DFT results

Calculations on a free-standing 0.79 nm diameter [110] nanowire of Al3Zr (I4/mmm) (D023 structure, 16 atoms per repeat, as Al12Zr4, 300 K, current along the wire) with PBEsol + non-self-consistent spin-orbit coupling on rescaled r2SCAN geometries (remark: not checked against measurements; very sensitive to the Fermi level; run without spin, though it may be magnetic) yield a ballistic quantum conductance at ΔE$_{F}$ = -0.2 eV of 4.16 G₀, a ballistic quantum conductance at ΔE$_{F}$ = -0.1 eV of 2.94 G₀, a ballistic quantum conductance at ΔE$_{F}$ = +0.1 eV of 3.85 G₀ and a ballistic quantum conductance at ΔE$_{F}$ = +0.2 eV of 4.26 G₀.
Calculations on a Hf atom (bonded to 6 O at 2.01 to 2.74 Å and 1 W at 3.22 Å; 2.0 Å from the defect's centre; 2.6 Å into the monoclinic HfO2(010) from the electrode's outer plane) at an O vacancy (1.9 Å into the monoclinic HfO2(010) from the electrode's outer plane) in a stack of W(110)/monoclinic HfO$_{2}$(010)/W(110) with an excess of 5.6 O atoms nm⁻² with LAK ΔSCF on r2SCAN geometries (remark: atoms' shifts narrowly missed their lab check; one small model of the interface; a final state screened by an electron from the metal, up to 1 eV under the poorly screened one; the frozen core made Hf's shifts 21% too large in test molecules) yield a Hf 4f BE shift vs. the same atom without the defect of -0.05 eV.
Calculations on a Zn atom (bonded to 4 O; 3.24 Å from the defect) at an O vacancy (charge +2; the missing O was bonded to 2 Ga and 1 Zn; nearest metals Zn at 2.2 Å, In at 2.5 Å, Ga at 2.7 Å, Ga at 3.0 Å and Zn at 3.2 Å) in amorphous In-Ga-Zn-O (In:Ga:Zn = 2:3:1) with DFT-r2SCAN (remark: such values missed their lab check; a learned potential made the glass) yield a ⁶⁷Zn quadrupolar coupling constant C_Q of -25.0 MHz and a quadrupolar asymmetry parameter η$_{Q}$ of 0.83.
Calculations on the polar Pca2₁ phase of HfO$_{2}$ with 12.5 cat.% Sc and compensating vacancies on 3.12% of O sites ((001) thin film under 0% epitaxial strain, equal biaxial, one Hf$_{28}$Sc$_{4}$O$_{62}$ SQS supercell, single-domain, Cartesian 1 along the longest lattice vector of the polar cell, 3 along +P with fluorite as the zero of polarization) with DFT-r2SCAN (remark: not checked against measurements) yield an elastic stiffness coefficient c11 (Voigt notation) of 363 GPa, an elastic stiffness coefficient c22 (Voigt notation) of 395 GPa, an elastic stiffness coefficient c33 (Voigt notation) of 396 GPa, an elastic stiffness coefficient c23 (Voigt notation) of 129 GPa, an elastic stiffness coefficient c13 (Voigt notation) of 107 GPa and an elastic stiffness coefficient c12 (Voigt notation) of 140 GPa.
Calculations on a single Na atom adsorbed on Pt(111) with RPBE (remark: the same calculation in r2SCAN+rVV10 missed its lab check on barriers) yield an adatom migration barrier for hopping in the most favourable direction of 0.025 eV.
With rev-vdW-DF2//r2SCAN+rVV10, we obtain for adsorption structure of SiI$_{4}$ on bare, non-hydroxylated m-HfO$_{2}$(-111) (coverage 0.76 per nm², reacted: split into SiI3 (on Hf and O) and I (on Hf), 1 I-Si bond opened) (remark: not checked against measurements; other products may be lower) a reactive adsorption energy from the gas (negative if exothermic) of -2.77 eV.
With ωB97X-D3(BJ), we obtain for the gas-phase protolysis MnCp2 + CH3C(O)OH → Mn(CH3C(O)O)Cp + CpH a new Mn–O bond length in the first product of 2.13 Å, a BO_Mayer(Mn–O) of the new bond in product 1 of 0.91, a Mn Hirshfeld charge (first product) of 0.46 e, an interatomic distance R(H-C) of the newly created bond in the second product of 1.11 Å and a Mayer bond order of the new H-C bond in the second product of 0.92.
Calculations on the homogeneous gas-phase protolytic reaction between B(CH$_{3}$)$_{3}$ and PH$_{3}$ producing CH$_{3}$B(CH$_{3}$)PH$_{2}$ and CH$_{4}$ with ωB97X-D3(BJ) yield an entropy of reaction at 298 K and 1 bar of -1.9 J/(mol K) and a vibrational zero-point term in Δ$_{r}$H of 6.7 kJ mol⁻¹.
Calculations on a Si atom (in SiH3; bonded to 3 H, and to O and 2 Cu of the surface) of reacted Si2H6 (split into SiH3 (on Cu and O) and SiH3 (on Cu)) on bare Cu2O(111) (coverage 0.81 per nm²) with r2SCAN ΔSCF on r2SCAN+rVV10 geometries (remark: its lab check passed, but had no case like this; another termination may be more stable; the surface is metastable, as it has a lower form; includes a rearrangement of the slab; other products may be lower) yield a Si 2p3/2 core-level binding energy (CLBE, from the surface's pre-adsorption vacuum level, aligned to one measured peak) of 106.66 eV.
With r2SCAN+rVV10, we obtain for a tetragonal KNbO$_{3}$(001) thin film (space group P4mm) with iron (001) top and bottom electrodes shorted together (17 cation-containing layers, KO facing the electrodes, body-centred cubic Fe strained into registry with the film, atomically abrupt, monodomain) (remark: not checked against measurements; sensitive to the k-mesh; carriers spilled into the film in r2SCAN+rVV10, so barriers and fields reflect a pinned band edge, not the interface) a D-field in the middle of the film of 22.4 μC/cm².
With r2SCAN+rVV10, we obtain for the reaction F* + H* → HF(g) (recombinative desorption) at the two atoms of one dimer (Si-F and Ge-H) on otherwise Cl-covered Si(001)-2×1 (2.36 nm² cell) a ZPVE correction to the barrier of -0.06 eV and a ZPVE correction to the reaction energy to the separated products of -0.04 eV.
Calculations on H at the coincidence interface of Cu(111) with N-terminated wurtzite AlN(000-1) (one solute atom per 0.72 nm², matched at 13:9 surface cells, rotated by 13.9°, AlN strained by -2.2% and -2.2%) with RPBE (remark: the same calculation in r2SCAN missed its lab check; an idealized interface, with no sites tried inside the AlN; the cell's two interfaces act on each other across the thin layer; the fracture surfaces are metastable; the conductor would break within itself first; includes a transfer of charge that parted faces wouldn't have) yield a Rice-Wang embrittlement energy per solute atom, signed negative for embrittlers and positive for cohesion enhancers, solute ending up on the AlN fracture surface of -1.71 eV.
Calculations on a carbon vacancy defect paired with a scandium dopant on a silicon site in 4H-silicon carbide (P6$_{3}$mc, no. 186) (hk pair with h on the C sublattice and k on the Si sublattice, net magnetic moment 1 μB when the charge is 0 and 0 μB when it is -1) with DD-r2SCAN (remark: the spin is unsure; a lower electronic state was found; such values missed their lab check) yield an emission FWHM at 0 K for electron capture in charge state 0 of 0.37 eV and a spectral width of the emission at T = 0 K (h⁺ capture, initial q = -1) of 0.39 eV.
With TASK on r2SCAN+rVV10 geometries, we obtain for hexagonal WS$_{2}$ (2H, P63/mmc) with 6.25% Se occupancy of the S site (2.3×10²¹ Se atoms/cm³) (layered bulk crystal, periodic neutral dopants, pristine r2SCAN+rVV10 cell, no SOC) (remark: not checked against measurements) a change in VBM energy due to doping, with the host atom cores as reference of 0.004 eV, an unfolded weight at the valence band edge E$_{v}$ of 100 %, a VBM weight on Se of 1.5 %, a CBM shift upon doping, with host-core alignment of -0.026 eV, a fraction of spectral weight preserved at the conduction band edge of 96 % and a Se contribution to the conduction band minimum of 3.5 %.
Calculations on an ordered monolayer of the carboxylic acid C13H10O2 (R-COOH → RCOO* + ½ H2, R = biphenyl-4-yl) on bare Rh(111) (3.22 molecules per nm², 1 per cell) with optB88-vdW on rev-vdW-DF2 geometries (remark: this kind of calculation missed its lab check; such changes were mostly too negative; noisy by about 0.05 eV) yield an overlayer-induced change in work function ΔW of -1.38 eV.
Calculations on H interstitial in amorphous In-Ti-O (In:Ti = 5:1) (model 6 (155 atoms/cell), Fermi level at E$_{C}$, reservoir ½H$_{2}$) with DD-PBE0 (remark: a learned potential made the glass; the activation energy is too high, to judge by measurements on In-Ga-Zn oxides) yield an E$_{f}$ + E$_{m}$ (lowest formation energy, long-range migration barrier), q = +1 of 0.50 eV.
With RPBE, we obtain for a 5-atom Ag cluster on bare RuAl(110) (lowest form found, unreacted with the surface) (remark: the same calculation in r2SCAN+rVV10 missed its lab check) an E$_{b}$/n relative to isolated adatoms (positive = attractive) of 0.14 eV, an energy to remove one atom from the cluster as an isolated adatom of 0.24 eV, a ΔE per atom relative to bulk metal of -0.12 eV, an average binding energy per atom of the supported cluster, free-atom reference (positive = bound) of 2.13 eV and an energy required to break up into separate 3- and 2-atom clusters on the surface of 0.26 eV.
With r2SCAN+rVV10, we obtain for carbon-doped t-Hf$_{0.5}$Zr$_{0.5}$O$_{2}$ (P42/nmc), anion-site dopant fraction 1.56%, compensating oxygen-vacancy fraction 1.56% of O sites (fully relaxed, single Hf$_{16}$Zr$_{16}$CO$_{62}$ SQS) a mass per unit volume of 8.276 g/cm³.
Calculations on the reaction of HF with SiH$_{2}$(GeH$_{3}$)–GeH$_{3}$ (model compound for SiGe) that cleaves the Si–Ge linkage in aqueous solution (microsolvated by 2 extra waters, 1 mol/L etchant, associative route) with ωB97M-V/C-PCM//B3LYP-D4 (remark: this method missed its lab check; the change with temperature is unreliable; ωB97M-V's barriers for Ge and SiGe are far above those from measured etch rates) yield a decadic logarithm of the Eyring–Polanyi rate per bond in s⁻¹ at 80 °C with etchant at 1 mol dm⁻³ of -7.5.
Calculations on a palladium dopant on a gallium site in 3C-gallium phosphide (charge 0, spin 3/2, about Td symmetry, nucleus: P with 1 Pd at 2.36 Å and 3 Ga at 2.36 Å, 2.36 Å from the atom with the most spin, mean of 4 alike) with DFT-HSE06 (remark: the ground state is unsure; the isotropic part lacks core polarization) yield a smallest-magnitude principal value of the ³¹P hyperfine tensor of 57.5 MHz, an intermediate-magnitude principal value of the ³¹P hyperfine tensor of 57.5 MHz and a ³¹P HFC A$_{zz}$ (principal value of largest magnitude) of 150 MHz.
Calculations on CH$_{2}$CHC* → CHCHC* + H* on the Si-terminated Mo$_{5}$Si$_{3}$(110) surface with RPBE//rev-vdW-DF2 (remark: not checked against measurements) yield a Δ$_{r}$E for separately adsorbed species of 0.28 eV.
Calculations on Mg on Zr's site next to a vacancy of O in monoclinic ZrO2 (P21/c) (charge -1, spin 1/2, on the O site with 3 Zr at a mean 2.09 Å, about C1 symmetry, nucleus: Zr with 7 O at 2.06 to 2.27 Å, 3.4 Å from the atom with the most spin) with DD-PBE0 on HSE06 geometries (remark: hardly checked against measurements for such a metal; the orbital term is left out, and may be large; the isotropic part lacks core polarization) yield a Zr-91 spin-dipolar hyperfine constant A$_{dip}$ (A∥ = A$_{iso}$ + 2A_dip) of 0.50 MHz.
With HSE06 on r2SCAN geometries, we obtain for bulk ZnSe (F-43m) in which 3.12% of the selenium sites are occupied by nitrogen (impurity density 6.9×10²⁰ cm⁻³) (periodic dopants in the neutral charge state, lattice vectors of the r2SCAN-relaxed undoped host, spin-orbit effects omitted) (remark: not checked against measurements) a Fermi-surface band velocity as a fraction of the undoped band's, corrected for folding by the dopant superlattice of 0.97, an unfolded spectral weight at the Fermi level of 95 %, a site-projected band weight on N (Fermi surface) of 2.3 % and a wavefunction weight of the undoped band on the replaced atom at k$_{F}$ of 2.5 %.
With r2SCAN+rVV10, we obtain for the reaction O-H* + O-POCl2* → (O)2POCl* + HCl (later ligand exchange; following O-H* + POCl3 → O-POCl2* + HCl; the grafted P is bonded to one O of the surface) on OH-terminated amorphous SiO$_{2}$ (4.1 OH/nm²) (1.45 nm² slab cell) (remark: one patch of a glass that a learned potential made) a ZPVE correction to the activation barrier of -0.06 eV and a ZPE(separated products) − ZPE(initial state) of -0.13 eV.
With r2SCAN+rVV10, we obtain for the reaction Si-H* + InEt3 → Si-InEt2* + C2H6 (ligand exchange on a hydrogen-ended surface) on H:Si(100)-2×1 with both atoms of every dimer singly terminated (periodic cell with a 1.18 nm² cross section) (remark: its k-points omit Γ, so the gap may be too wide) a slab LUMO energy relative to vacuum after the reaction step (any gaseous product removed) of -3.26 eV.
Calculations on HCOOH* dissociation into HCO* and OH* on Ir(111) with 2.9 preadsorbed CH$_{2}$CHCH$_{2}$ per nm² (simulation cell of 1.03 nm² in the surface plane) with rev-vdW-DF2 yield a TS C···O distance (bond cleavage) of 1.96 Å, an imaginary frequency of the transition state (magnitude, rigid slab) of 226 1/cm, a q$_{ads}$(TS), net Bader charge of -0.69 e and a ΔE$_{ZPE}$‡ for the forward reaction of -0.02 eV.
Calculations on the reaction Zr(cyclo[C(CH2)CHCHCHCH])(MeCp)* → Zr(MeCp)* + cyclo[C(CH2)CHCHCHCH]* on Si-terminated ZrSi2(021) (axes c < a < b) with RPBE//rev-vdW-DF2 (remark: a lower path, on which other bonds change too, may exist; only an estimate, as no saddle converged) yield an E$_{a}$ from the adsorbed reactant of 1.45 eV.
Calculations on gaseous ScCl3(PMe3) (name: trichloro(trimethylphosphine)scandium) with ωB97M-V//ωB97X-D3(BJ) (remark: not checked against measurements) yield a vertical ionization energy of 10.10 eV, an adiabatic ionization potential of 8.89 eV, a vertical electron affinity EA_v of 0.13 eV, an adiabatic electron affinity E$_{ea}$ of 0.83 eV and a vertical detachment energy (VDE) of the anion of 1.37 eV.
Calculations on hcp-Ru STGB (20-21)[1-210] with Mg solute (replacing Ru at the most compressed boundary site, coverage of one solute atom per 0.72 nm²) with DFT-r2SCAN (remark: this method missed its lab check) yield a solute binding energy relative to a substitutional site in bulk Ru, negative if bound of -0.20 eV.
With DFT-r2SCAN, we obtain for the oxygen-vacancy–fluorine complex near the interface of m-HfO$_{2}$(001) grown on a-SiO$_{2}$ (5.9 Å from interface 1 in m-HfO$_{2}$) (remark: one site in one model; not checked against measurements) a binding energy (positive if bound) relative to interstitial F 3.4 Å into the monoclinic HfO2 (Fermi level at the VBM of monoclinic HfO2) of 4.00 eV, a binding energy (positive if bound) relative to interstitial F 3.4 Å into the monoclinic HfO2 (Fermi level at mid-gap of monoclinic HfO2) of 4.00 eV and a binding energy (positive if bound) relative to interstitial F 3.4 Å into the monoclinic HfO2 (Fermi level at the CBM of monoclinic HfO2) of 0.95 eV.
With HSE06//r2SCAN+rVV10, we obtain for the removal of one surface atom as ZnF2(g) on initially bare amorphous InGaZnO$_{4}$ surface at an adsorbed HF coverage of 3.4 nm⁻² (lateral cell area of 1.16 nm²) (remark: not checked against measurements; a rebuilt layer, which a real surface needn't reach; an upper bound; one patch of a glass that a learned potential made) a ΔE$_{rem}$ (minimum over sites found, any ligands supplied by the surface) of 3.66 eV.
Calculations on anatase TiO2 with 3 Sc for Ti and 1 interstitial Sc in 16 formula units (lowest arrangement found, stress-free, space group P1, the ideal anatase cell's axes a ≤ b) with r2SCAN+rVV10 (remark: this method missed its lab check; the cell is polar, so this may be a frozen ferroelectric's response) yield a soft-mode fraction of the ionic dielectric tensor component ε$_{ion}$,cc of 0.13.